When orthorhombic CrPd4Au (#47) is calculated with HISS, the net magnetization is 0.68 μB/atom. We ran hybrid DFT (HSE06) on monoclinic calcium monoaluminate (#11) and found that its calculated minimum direct energy gap is 6.913 eV. When tetragonal Ca2LaAlN (#123) is calculated with PET-MAD-S 1.6 (machine-learned potential), the K_0 is 58 GPa. When tetragonal PdAuIn2 (#123) (at p = 10 GPa) is calculated with DFT (PBEsol) (remark: without LO-TO splitting), the ω_max(Γ) is 175 cm-1. We ran DFT (r2SCAN) on indium monoantimonide ([110] axis strained uniaxially by +2%) and found that its mass per unit volume is 5.526 g/cm^3, its mean nearest-neighbor separation is 2.841 Å, its shortest bond length from In to its first coordination sphere is 2.841 Å, its distance from indium to the furthest atom in its first coordination sphere is 2.855 Å and its mean ε_trans is -0.527 %. As measured, unstrained InSb (cubic -43m, F-43m) has a density of 5770 kg/m³. We ran DFT (PBEsol) on Sc2AlGa (P4/mmm) and found that its single-crystal elastic constant C13 is 73.88 GPa, its single-crystal elastic constant C33 is 97.72 GPa, its single-crystal elastic constant C44 is 84.65 GPa, its intraband plasma frequency ω_p (isotropic average) is 3.600 eV, its ħω_p,ab is 3.588 eV and its c-axis unscreened plasma energy is 3.624 eV. We ran DFT (r2SCAN) on Rh4As4Te3S (Cm) (remark: without LO-TO splitting) and found that its ω_max(Γ) is 297 cm-1. We ran PET-OMat-S (machine-learned potential) on rhombohedral Cd5STe4 (#160) (remark: without LO-TO splitting) and found that its ω_max(Γ) is 251 cm-1. When hexagonal Zr2Au2GaAl (#187) is calculated with hybrid DFT (HSE06) (remark: doubtful: it includes the strain energy of another functional's geometry), the ΔE_f is -0.65 eV/atom. We ran hybrid DFT (HSE06) on MgSe (P42/mnm) (+3.38% shear strain between [001] and [110]) and found that its calculated E_g is 3.63 eV. In the lab, unstrained MgSe (zinc blende, F-43m) shows a band gap of 4.05 eV (300 K). We ran MACE-MPA-0 (machine-learned potential) on monoclinic Sc6InGa2S3 (#12) and found that its lowest zone-center optical phonon frequency (negative if imaginary) is 75.85 cm-1. When tetragonal Ba2SrSc (#99) is calculated with DFT (PBEsol), the bulk resistivity × MFP, directional mean is 27.48 10⁻¹⁶ Ω m², the basal-plane ρλ is 27.23 10⁻¹⁶ Ω m², the Hill-averaged Poisson ratio is 0.227, the polycrystalline longitudinal sound velocity is 2.629 km/s, the transverse elastic wave velocity in the polycrystal is 1.563 km/s and the Debye temperature from elastic constants is 144.9 K. When monoclinic Zn4Se2STe (#6) is calculated with DFT (PBEsol), the K_0 is 62 GPa. We ran SevenNet-0 (machine-learned potential) on tetragonal LaYV2O8 (#82) (-3% biaxial strain in (100), no Poisson relaxation) and found that its total energy per atom referenced to zero strain is 21.58 meV/atom and its ⟨σ_∥⟩ (tension positive) is -9.486 GPa. When Ti2MoVN4 (P3m1) (on the lattice of Cr2MoVN4) is calculated with DFT (r2SCAN), the mean nearest-neighbor separation is 2.052 Å and the mean distance between the titanium site and the 6 closest atoms is 2.071 Å. When trigonal MgLaCu2Zn2 (#164) is calculated with DFT (PBEsol) (remark: without LO-TO splitting), the ω_max(Γ) is 248 cm-1.